DFT results

| formula | symmetry | system | functional | result |
|---|---|---|---|---|
| PbGeTeO₆ | P6̄c2 | in the unit cell of BaGeTeO₆ | DFT-PBEsol | harmonic mean of the directional hole effective masses 0.740 m_e |
| NbAgGe₂ | P4/nmm | - | DFT-PBEsol | atomic volume 16.4 Å^3/atom |
| L12 PtCo₃ | - | ε_biax = -2.4% in the (110) plane | DFT-PBEsol | atomic volume 11.4 Å^3/atom |
| PtAl₄Si | P4/mmm | - | PET-OMat-S (machine-learned potential) | lowest zone-center optical phonon frequency (negative if imaginary) 119.2 cm-1 |
| Nb2Ru5Co | Pmmm | - | PET-OMat-S (machine-learned potential) | atomic volume 14.4 Å^3/atom |
| BaMg₂LaCu | P4/mmm | - | N12-SX | calculated Eg 0.00 eV |
| K2NaGeOF5 | I4mm | +2.25% biaxial strain in the (110) plane | GLLB-SC | calculated Eg 7.09 eV |
| tin carbide (SnC) | P4̄m2 | - | MS-B86bl | atomic volume 17.6 Å^3/atom |
| wurtzite-stannite CZTS | - | at a pressure of 8 GPa | DFT-r2SCAN | calculated Eg^dir 0.686 eV |
| NaBrI6 | R-3m | - | DFT-PBEsol | density ρ 3.968 g/cm^3; ⟨dNN⟩ 2.867 Å; a 12.50 Å; c-axis lattice parameter 8.024 Å; Na-site bond length averaged over the 6 nearest neighbours 3.310 Å |
| SrAgAl₃Ga₃ | P4mm | (100) in-plane biaxial strain of -1.5%, no out-of-plane cell relaxation | DFT-r2SCAN | calculated Eg 0.00 eV |
| CoIrHf3Si4 | Cm | - | DFT-PBEsol | enthalpy of formation -0.82 eV/atom |
| BaTaCoO₆ | P312 | uud state | DFT-HSE06 | magnetic moment per atom 0.07 μB/atom |
| CrIr5 | P-62m | - | DFT (LDA) | DOS near EF (about ±0.2 eV) 0.839 states/eV per atom |
| TlNbO₄ | P2/c | - | DFT-r2SCAN | effective mass of electrons 0.88 m_e |
| Ca4TeSF4 | Cmmm | +2.4% uniaxial strain along [010] | DFT-HSE06 | strong optical absorption onset E_onset at 10 μm⁻¹ 3.994 eV; reflectivity R(λ = 589 nm) 12.65 %; index of refraction at 589 nm 2.104; imaginary part of the refractive index at 589 nm 0.000; index of refraction at 193 nm 2.184; imaginary part of the refractive index at 193 nm 1.852 |